formula	space group	functional	density [g cm⁻³]	energy above the convex hull of competing phases [meV atom⁻¹]	cohesive energy (E_coh) [eV atom⁻¹]	experiment
Cs2Zn3N2S	P2_1, monoclinic	r²SCAN	4.34	99	2.67	-
Na2SO4	I-42d, tetragonal	PBE	2.30	19	4.31	Na2SO4 (Fddd): density 2.69 g/cm³ (288 to 298 K), cohesive energy 2877.2 kJ/mol (298 K)